DFT results

| formula | space group | functional | remark | energy of mixing from CoPt2Ni and CoPd2Ni in the Cmmm structure [meV/atom] |
|---|---|---|---|---|
| Co2Pd3PtNi2 | No. 38 | rVV10 | doubtful: it includes the strain energy of another functional's geometry | -4.532 |
| Co2PdPt3Ni2 | No. 38 | rVV10 | doubtful: it includes the strain energy of another functional's geometry | -3.974 |